compound & space group & functional & remark & result \\
\hline
GaN4Sc2Y & Pm, no. 6 & r2SCAN & - & hole effective mass (harmonic mean over directions) 0.647 mₑ \\
Ba2Cu2SSe2 & C2/m, no. 12 & vdW-DF-cx & - & hole effective mass (harmonic mean over directions) 0.571 mₑ \\
Sc2In3Ga3N8 & P3m1 & LMBJ & - & hole effective mass (harmonic mean over directions) 0.692 mₑ \\
Ca3SSe2 & Immm & PBEsol & - & hole effective mass (harmonic mean over directions) 0.434 mₑ; Voigt–Reuss–Hill shear modulus 36.81 GPa; Young's modulus (Voigt–Reuss–Hill average) 90.24 GPa; Poisson's ratio (Voigt–Reuss–Hill average) 0.226; speed of sound (longitudinal, polycrystalline) 5.431 km/s \\
BaCa3S4 & Cmmm, no. 65 & HSE06 & - & hole effective mass (harmonic mean over directions) 0.570 mₑ \\
As2Ba3P & P-62m, no. 189 & PBEsol & - & hole effective mass (harmonic mean over directions) 0.656 mₑ; Voigt–Reuss–Hill shear modulus 17.78 GPa; Young's modulus (Voigt–Reuss–Hill average) 46.23 GPa; C11 58.14 GPa; C12 29.88 GPa \\
MgZnHfO4 & Cm & PBEsol & - & hole effective mass (harmonic mean over directions) 1.065 mₑ; Voigt–Reuss–Hill shear modulus 53.91 GPa; Young's modulus (Voigt–Reuss–Hill average) 143.9 GPa; maximum phonon frequency at Γ (simulation cell) 719.4 cm^-1; mixing energy relative to Zn2HfO4 and Mg2HfO4 in the C2/m structure 3.542 meV/atom; Poisson's ratio (Voigt–Reuss–Hill average) 0.335 \\
AsInSSe3 & P1, no. 1 & r2SCAN & - & hole effective mass (harmonic mean over directions) 0.818 mₑ \\
Ag3Ga2InO6 & C2/m, no. 12 & PBEsol & doubtful & hole effective mass (harmonic mean over directions) 0.676 mₑ \\
AlGaPSb & P-4m2, no. 115 & PBEsol & - & hole effective mass (harmonic mean over directions) 0.150 mₑ; Voigt–Reuss–Hill shear modulus 37.37 GPa; Young's modulus (Voigt–Reuss–Hill average) 94.38 GPa; C11 124.7 GPa; C12 25.52 GPa \\
Hf2SSe5Zr & P3m1, no. 156 & MS-PBEl & - & hole effective mass (harmonic mean over directions) 0.278 mₑ \\
Al4AsSb3 & P-4m2, no. 115 & TM & - & hole effective mass (harmonic mean over directions) 0.218 mₑ \\